First-principles data

## Sc2MoSi2 [P4/mbm]
r²SCAN+SOC results
DOS within ~0.4 eV of E_F: 0.567 states/eV per atom